DFT results

Calculations on AlN (P63mc) with Sb on 2.78% of the N sites (1.3×10²¹ cm⁻³) (periodic array of neutral dopants, at the undoped r2SCAN lattice, no spin-orbit coupling) with r2SCAN meta-GGA (remark: not checked against measurements) yield a computed mean position of the Sb p gap level above E_VBM of 1.72 eV, a computed bottom of the Sb p in-gap level, above E_VBM of 1.43 eV, a computed upper bound of the Sb p-derived gap state, referenced to the valence band edge of 2.09 eV, a filling fraction of the gap level with Sb p character of 100 % and a Sb share of the in-gap Sb p level of 50 %.